DFT results

1. CrZr$_2$NbN$_4$ (space group I$\bar{4}$m2, no. 119), alternating spin-up and spin-down (110) planes: OFR2 density of states within about 0.4 eV of the Fermi energy 0.458 states/eV per atom, largest on-site spin moment 2.703 μB